Calculated properties

SCAN+rVV10 gives Al₂Au₈Mg(110) [C2/m, #12] (t_film = 7.7 Å) a work function φ of 5.10 eV.